First-principles data

As$_2$Se$_3$ (P$\bar{3}$m1) by B1WC → computed E$_{gap}$ 1.03 eV [lab value: As2Se3 (amorphous): optical gap 1.73 eV (300 K, bulk glass)]
B$_3$AlP$_3$As (Pmm2) by DFT-LDA → computed E$_{gap}$ 0.00 eV
IrAlF6 (R-3) by hybrid DFT (HSE06) → computed E$_{gap}$ 4.46 eV
HfZrGe$_2$O$_8$ (I$\bar{4}$m2), +0.8% (100) biaxial strain by hybrid DFT (HSE06) → computed E$_{gap}$ 6.18 eV
chalcopyrite AgAlTe$_2$ by B1WC → computed E$_{gap}$ 2.01 eV [lab value: band gap 2.2 eV (chalcopyrite)]
Cd$_6$S$_3$Se$_2$Te (P3m1) by DFT-LDA → computed E$_{gap}$ 0.00 eV
Mg2ZnIn (Cmmm) by DFT-LDA → computed E$_{gap}$ 0.00 eV
MgY$_2$F$_8$ (C2/m), under uniaxial strain of -1.5% in the [010] direction by DFT-LDA → computed E$_{gap}$ 7.15 eV
Be$_5$Ti (P6/mmm), lattice parameters set to Be$_5$Hf values by hybrid DFT (HSE06) → computed E$_{gap}$ 0.00 eV
CaAsH (P21/m) by QSGW → computed E$_{gap}$ 1.74 eV
Ca$_2$LaP$_2$ (R$\bar{3}$m) by HSE12 → computed E$_{gap}$ 0.00 eV
Ag$_2$SnPbBr$_6$ (Cm), +2% (001) biaxial strain by DFT (PBEsol) → computed E$_{gap}$ 2.24 eV
In$_2$Al$_2$P$_3$As (R3m), (0001) in-plane biaxial strain of +3%, no out-of-plane cell relaxation by DD-r²SCANH → computed E$_{gap}$ 1.64 eV
CaCu$_2$SiS$_4$ (I$\bar{4}$2m) by DD-r²SCANH → computed E$_{gap}$ 3.32 eV
Ta5Nb3Au2 (Amm2) by hybrid DFT (HSE06) → computed E$_{gap}$ 0.00 eV
ordered Ta$_{0.75}$Nb$_{0.25}$ (Fm$\bar{3}$m) by hybrid DFT (HSE06) → computed E$_{gap}$ 0.00 eV